Computed values

PBE predicts that Ga$_{3}$Al$_{3}$As$_{5}$Sb in Cm, monoclinic has a hole effective mass m$_{h}$* harmonically averaged over directions of 0.120 m0.
PBE+U gives EuHfSSe$_{2}$ in Pnma, orthorhombic a total magnetic moment per atom of 1.4 μ_B/atom.
MACE-MPA-0 (machine-learned potential) gives Li$_{2}$CaSi$_{2}$O$_{6}$ in R-3, rhombohedral (remark: without LO-TO splitting) a highest phonon wavenumber at q = 0 (without LO–TO splitting) of 1035 cm-1.
LDA predicts that rhombohedral Bi$_{2}$Se$_{3}$ in R-3m, rhombohedral (+1% biaxial strain parallel to (0001)) has a lowest zone-center optical phonon frequency (negative if imaginary) of 45.74 cm-1.
SCAN predicts that Ru2PtNi in P3m1 has a cell volume per atom of 13 A^3/atom.
PBE gives Nb4AlC3 in P63/mmc a density of states N(E) averaged over approximately E$_{F}$ ± 0.4 eV of 0.296 states/eV per atom.
PBEsol gives SnSiC2 in Pmm2 an enthalpy of formation of 0.7 eV/atom.
PET-OMat-S (machine-learned potential) gives Mn3Fe8Co in R32 a second-order elastic constant C$_{44}$ of 110.8 GPa, a Poisson's ratio (Hill) of 0.212, an isotropic aggregate V$_{P}$ of 6.151 km s⁻¹, a v$_{t}$ (polycrystal) of 3.717 km s⁻¹ and a Debye characteristic temperature from elastic data of 562.8 K.
WC predicts that BaPbSn2O6 in P4/mmm (-0.5% uniaxial strain along [001]) has an electron effective mass of 0.20 m0.
PET-OMAD-S+D3(BJ) (machine-learned potential) gives W$_{2}$Se$_{3}$S in Cm, monoclinic a cell volume per atom of 18 A^3/atom.
PBE gives Y$_{12}$Ni$_{6}$In in Im-3, cubic a maximum local spin moment of 0.000 Bohr magnetons.
PBEsol predicts that TlAlAs$_{2}$ in P4/mmm, tetragonal has a density of states N(E) averaged over approximately E$_{F}$ ± 0.2 eV of 0.393 states/eV per atom and a mean Fermi velocity ⟨v$_{F}$⟩ of 8.515 10⁵ m/s.
PBE predicts that AuPdIn in F-43m, cubic has a density of states N(E) averaged over approximately E$_{F}$ ± 0.2 eV of 0.434 states/eV per atom and a mean Fermi velocity ⟨v$_{F}$⟩ of 9.651 10⁵ m/s.
PET-OMat-S (machine-learned potential) predicts that a 2D sheet of Bi$_{3}$SbTe$_{6}$ (isotropic in-plane strain of +2%) has an E$_{strain}$ of 5.075 meV per atom and an avg. in-plane σ$_{2D}$ (tension > 0) of 1.172 N/m.
Experimentally, unstrained C (diamond) has a band gap of 5.5 eV (indirect, CVD diamond, EELS). GW (G0W0 from PBE) gives lonsdaleite (C) in P6$_{3}$/mmc, hexagonal (-1% biaxial strain parallel to (0001)) a theoretical bandgap of 4.4 eV.
r2SCAN predicts that Zn$_{5}$S$_{4}$Se in I-4m2, tetragonal (+2.4% equibiaxial strain in (001), other strain components zero) has a mean nearest-neighbour (NN) spacing of 2.387 Å, a d$_{min}$(Se–first shell) of 2.463 Å and a longest center-to-vertex distance in the Se coordination polyhedron of 2.463 Å.
PBEsol gives Sc$_{2}$PBr in P4/mmm, tetragonal (P = 12 GPa) a lattice parameter a of 4.551 Å, a unit cell dimension c of 3.127 Å, a density of 5.147 g cm⁻³, a mean nearest-neighbour (NN) spacing of 2.761 Å, a d$_{min}$(Sc–first shell) of 2.761 Å and a longest center-to-vertex distance in the Sc coordination polyhedron of 2.761 Å.
PBE predicts that TaSbO$_{5}$ in I4mm, tetragonal has a theoretical min. direct gap of 1.420 eV.
MACE-MPA-0 (machine-learned potential) gives C15 Laves phase BaPt$_{2}$ a cell volume per atom of 22 A^3/atom.
HSE06@PBE gives HfCl$_{4}$ in P2/c, monoclinic ([100] axis strained by +2%, remaining dimensions unchanged) a theoretical min. direct gap of 5.518 eV.
PBEsol gives HfVO$_{4}$ in Cmmm, orthorhombic (P = 4 GPa) a lattice parameter a of 6.485 Å, a lattice parameter b of 6.544 Å, a unit cell dimension c of 3.070 Å, a density of 7.480 g cm⁻³, a mean nearest-neighbour (NN) spacing of 1.939 Å and a d$_{min}$(Hf–first shell) of 2.042 Å.
PBE predicts that Sc$_{2}$In$_{2}$YAlN$_{6}$ in Cm, monoclinic has an enthalpy of formation of -1.0 eV/atom.
Experiment gives BaHf0.5Ti0.5O3 (alloy, amorphous) an optical gap of 4.6 eV (film, spectroscopic ellipsometry). r²SCAN0 gives Ba2HfTiO6 in Fm-3m a theoretical bandgap of 5.0 eV.
PBEsol gives LiSbS$_{2}$ in P4/mmm, tetragonal (P = 4 GPa) a theoretical bandgap of 0.0 eV.